compound  symmetry  functional  reflectivity for light of wavelength 450 nm [%]  reflectivity for light of wavelength 550 nm [%]  reflectivity for light of wavelength 633 nm [%]  reflectivity for light of wavelength 650 nm [%]
Zr6Al7  R-3m, #166  r²SCAN  52  58  60  60
Y8SiTe4Se3  R-3m  r²SCAN+rVV10  26  28  30  32
CuSbTe  C2/m, #12  r²SCAN+rVV10  48  47  44  43
La4MgCo  F-43m, #216  r²SCAN  58  66  67  67
Sr3Au4  Immm, #71  r²SCAN  49  43  44  45
URh2Si2  I4/mmm, #139  r²SCAN  46  53  57  57
Ca3Bi2O  Cmcm  r²SCAN+rVV10  25  43  42  43
Pt2GaSn  P2_1/m, #11  r²SCAN  49  53  56  56